| compound | case | method | remark | E$_{m}$ of the Cu–vacancy complex on Ir sites, ∥ [$\bar{1}$01] [eV] | E$_{m}$ of the Cu–vacancy complex on Ir sites, ∥ [1$\bar{2}$1] [eV] | energy barrier for Cu interstitial or interstitialcy migration along [$\bar{1}$01] [eV] | energy barrier for Cu interstitial or interstitialcy migration along [1$\bar{2}$1] [eV] |
|---|---|---|---|---|---|---|---|
| Cu diffusion along the coincidence interface of Ir(111) with O-terminated α-quartz SiO2(0001) | matched at 13:4 surface cells, rotated by 13.9°, SiO2 strained by -0.4% and -0.4% | RPBE | the same calculation in r2SCAN missed its lab check; an idealized interface | 2.47 | 2.47 | 0.90 | 0.90 |